First-principles data

Crystal & Case & Functional & Remark & Atom-averaged electrostatic potential of the upper layer minus that of the lower layer [mV] \\
\hline
GaSe-type Ga$_2$SeTe homobilayer with Se-terminated inner faces and Te-terminated outer faces in AbbA BccB stacking, Ga pairs in the middle of each layer & sites lettered from the bottom, anions in capitals & HSE06 on r2SCAN+rVV10 geometries & not checked against measurements & -7.0 \\
bilayer of GaSe-type GaInSe2 (Se-In-Ga-Se from the bottom) on GaSe-type GaInSe2 (Se-Ga-In-Se from the bottom) in AbbA BccB stacking & sites lettered from the bottom, anions in capitals & rev-vdW-DF2 with spin-orbit coupling & not checked against measurements & -13.3 \\